DFT results

[r2SCAN] TaNbRu2Sb2 (space group P-4m2) (remark: doubtful: it includes the strain energy of another functional's geometry): energy of mixing from TaRuSb and NbRuSb in the F-43m structure = -1.216 meV/atom